| Crystal | Case | Functional | Remark | Energy of mixing from PbSe and PbS as such sheets [meV/atom] |
|---|---|---|---|---|
| Pb<sub>8</sub>SeS<sub>7</sub> | sheet | r²SCAN | doubtful: the cell and its end members may not have kept one structure | 2.739 |
| Pb<sub>2</sub>SeS | sheet | MACE-MPA-0 (machine-learned potential) | doubtful: the cell and its end members may not have kept one structure | 4.139 |